{"compound": "Mg2SiO4", "space_group": "P-3m1", "system": "Fe substituting for Si, 1 in 6", "method": "DFT (PBEsol)", "net spin magnetic moment per cell [Bohr magnetons]": 4, "max. atomic spin moment ms [Bohr magnetons]": 2.843}
{"compound": "CoLaN3", "space_group": "C2/m", "system": "neutral F interstitial defect, supercell of 30 atoms", "method": "DFT (PBEsol)", "net spin magnetic moment per cell [Bohr magnetons]": 1, "max. atomic spin moment ms [Bohr magnetons]": 0.170}
{"compound": "CaGe2O5", "space_group": "P-1", "system": "Ir incorporated on the Ge sublattice (site 3 of 3), 1/8 substitution", "method": "MS-B86bl", "net spin magnetic moment per cell [Bohr magnetons]": 1, "max. atomic spin moment ms [Bohr magnetons]": 0.598}
{"compound": "wolframite InNbO4", "system": "Ir incorporated on the Nb sublattice, 1/4 substitution", "method": "DFT (PBEsol)", "net spin magnetic moment per cell [Bohr magnetons]": 2, "max. atomic spin moment ms [Bohr magnetons]": 0.853}